With r2SCAN, we obtain for monoclinic AuInCl4 (space group C2/c, no. 15) a mean atomic volume of 29 Å3/atom.

Calculations on MgCoO(AsO4) (space group C2/c) with r²SCAN+U yield a largest site-resolved magnetic moment of 2.95 μ_B, a μ0M of 0.00 T and an energy change from FM to the most stable non-FM ordering of -134.4 meV per magnetic atom.

Calculations on tetragonal SrCd(O2)2 (space group I4_1/a, no. 88) with HSE06 yield a calculated bandgap of 3.7 eV.

Calculations on monoclinic Rb2BeMnO4 (space group C2, no. 5) with PBE yield a net magnetic moment μ of 0.4 Bohr magnetons per atom.